Simulation summary

La₆FeRuBi₂ [#160] | DFT (r2SCAN) (remark: doubtful: the cell and its end members may not have kept one structure) | energy of mixing from La3FeBi and La3RuBi in the R3m structure -0.966 meV/atom